Simulation summary

Calculations on interstitial C at the Σ9 (221)[1-10] symmetric tilt grain boundary in fluorite CoSi2 (0.79 solute atoms/nm²) with r²SCAN yield a minimum C-Si distance of 1.83 Å, a minimum C-Co distance of 1.89 Å, a net Bader charge of the C solute atom of -2.36 e and a solute-induced expansion normal to the boundary (relative to the clean boundary) of 0.04 Å.
With HSE, we obtain for an O vacancy near the interface of orthorhombic Hf<sub>0.5</sub>Zr<sub>0.5</sub>O<sub>2</sub>(100) on amorphous SiO<sub>2</sub> (5.0 Å into the amorphous SiO2 from interface 1, total charge 0, reaction: Si-Si + H2O → Si-OH + H-Si) (remark: one path at one site in one model; may include a change elsewhere in the stack; the products have a lower arrangement; not checked against measurements) a reverse barrier of 2.41 eV.
Calculations on interstitial O in amorphous In-Ga oxide (In:Ga = 3:1) (charge -1, with O bonded to In at 2.14 Å, In at 2.15 Å, In at 2.41 Å) with r²SCAN (remark: a learned potential made the glass) yield a Bader effective charge of that O of -0.89 e.
Calculations on a Zn atom (bonded to 3 O; to 4 O without the defect; 2.49 Å from the defect) at an O vacancy holding two H (charge +2; as one H on metal and a hydroxyl; the missing O was bonded to 1 In, 1 Ga and 1 Zn; nearest metals Ga at 2.1 Å, Zn at 2.5 Å, In at 2.7 Å, Zn at 3.3 Å and Ga at 3.5 Å) in amorphous 1:3:6 indium-gallium-zinc oxide with LAK on r²SCAN geometries (remark: such values missed their lab check; a learned potential made the glass) yield a nuclear quadrupole coupling constant C_Q of ⁶⁷Zn of 48.3 MHz.
Calculations on the gas-phase dissociation SbH2Ph⁺ → SbHPh⁺ + H with ωB97M-V//ωB97X-D3(BJ) (remark: not checked against measurements) yield a dissociation energy at 0 K of 1.80 eV.
Calculations on Zn<sub>4</sub>NaSb<sub>3</sub> (P6<sub>3</sub>/mmc, no. 194) (DFT-r2SCAN optimised crystal structure) with PBEsol + Boltzmann transport with a constant mean free path (remark: not checked against measurements; its Fermi surface is small, so slight doping could change this greatly; it has a gap, or nearly one, in some functional, so may be no metal) yield a transverse ordinary magnetoresistance Δρ/ρ<sub>0</sub> (three-axis mean, B × mean free path = 100 T·nm) of 10 %, a transverse ordinary magnetoresistance Δρ/ρ<sub>0</sub> (three-axis mean, B × mean free path = 1000 T·nm) of 200 %, a longitudinal orbital MR (three-axis average, field × mean free path = 100 T nm) of 3.9 % and a longitudinal orbital MR (three-axis average, field × mean free path = 1000 T nm) of 23 %.
Calculations on the reaction Mo(CO)6 → Mo(CO)5* + CO at a full inhibitor layer of trichloro(propyl)silane (bound by Si(nPr)Cl3 + H* → SiC3H7Cl2* + HCl; 2.7 per nm²) on a-Al<sub>2</sub>O<sub>3</sub> (7.2 OH/nm²) (cell footprint 1.11 nm²) with r²SCAN+rVV10 (remark: not checked against measurements; a higher saddle may lie on the way; one patch of a glass that a learned potential made; the slab has a lower form) yield a ΔE‡ relative to the separated reactants of 2.80 eV and an activation barrier from the adsorbed state of 3.51 eV.
With rev-vdW-DF2, we obtain for the reaction 22 Mo(s) + MoO2(acac)2(g) → 10 Mo2C(s) + 3 MoO2(s) + 7 H2(g) (acac: acetylacetonate) (remark: this method missed its lab check, putting depositions too far uphill) a reaction energy (electronic) of -9.83 eV, a Gibbs reaction energy at 200 °C, all gases at 1 bar each of -14.19 eV, a Gibbs reaction energy at 300 °C, all gases at 1 bar each of -14.71 eV and a Gibbs reaction energy at 400 °C, all gases at 1 bar each of -15.26 eV.
With LAK on r²SCAN geometries, we obtain for a Zn atom (bonded to 4 O; 3.66 Å from the defect) at interstitial H (charge -1; as H on metal; nearest metals In at 1.9 Å, In at 2.3 Å, Ga at 3.2 Å, In at 3.2 Å and In at 3.3 Å) in reduced-density amorphous InGaZnO<sub>4</sub> (ρ = 5.53 g cm⁻³) (remark: such values missed their lab check; a learned potential made the glass; usually not the lowest form at this charge) a nuclear quadrupole coupling constant C_Q of ⁶⁷Zn of 14.1 MHz.
Calculations on the gas-phase ligand exchange Ir(EtCp)(chd) + Al(CH3)3 → Ir(CH3)(chd) + Al(EtCp)(CH3)2 (chd: 1,3-cyclohexadiene) with transition-state theory with Eckart tunneling on PBE0-D3(BJ)//ωB97X-D3(BJ) (remark: not checked against measurements; in ωB97M-V at 300 °C it's limited by the products' separation, so only an upper bound) yield a log₁₀ of the second-order rate constant (cm³ molecule⁻¹ s⁻¹) in the infinite-pressure limit at 100 °C of -33.2, a log₁₀ of the second-order rate constant (cm³ molecule⁻¹ s⁻¹) in the infinite-pressure limit at 200 °C of -27.9, a log₁₀ of the second-order rate constant (cm³ molecule⁻¹ s⁻¹) in the infinite-pressure limit at 300 °C of -24.8 and a log₁₀ of the second-order rate constant (cm³ molecule⁻¹ s⁻¹) in the infinite-pressure limit at 400 °C of -23.3.
With PBEsol ΔSCF on r²SCAN+rVV10 geometries, we obtain for a Cl atom (bonded to 3 Cu of the surface) of reacted SiHCl3 (split into Cl2HSi (on Cu) and Cl (on Cu)) on uncovered (111) face of copper (adsorption density 1.14 nm⁻²) (remark: not checked against measurements; other products may be lower) a Cl 2p3/2 core-electron binding energy shift (ΔCEBE) relative to Cl bound to Si in an isolated SiHCl<sub>3</sub> molecule once the adsorbate-free substrate's work function is added of -3.37 eV.
Calculations on an O atom (neighbours Ga at 1.82 Å (which has 4 O), In at 2.06 Å (4 O), In at 2.24 Å (5 O); 3.21 Å from the defect) at an O vacancy (charge +2; the missing O was bonded to 2 Ga and 1 Zn; nearest metals Zn at 2.1 Å, Ga at 2.7 Å, Ga at 2.9 Å, Ga at 3.3 Å and Ga at 3.3 Å) in amorphous 1:2:1 indium-gallium-zinc oxide (1 eV broadening, energies calibrated against the measured ZnO peak) with r²SCAN with half a core hole (remark: such values missed their lab check; a learned potential made the glass; includes a lasting rearrangement of the glass) yield an O K-edge XANES onset energy at σ = 0.25 Mb of 531.66 eV, an intensity-weighted mean energy of the O K-edge absorption (528–548 eV) of 538.80 eV, an O K-edge XANES peak energy (peak 1 of 2) of 532.8 eV and a position of the 2nd of 2 oxygen K-edge absorption peaks of 538.3 eV.